DFT results

Task: estimate the r2SCAN result for Ag32IrSc31 [Im-3m, No. 229].
Answer: net magnetization 0.00 μ_B/atom

Task: estimate the r2SCAN+rVV10, against HSE06's band edges result for an Ag-for-Mg substitution in Cd3Mg2Se5 [I-4m2, No. 119].
Answer: acceptor CTL w.r.t. VBM 0.98 eV and depth of the deepest CTL from the closest band edge 0.98 eV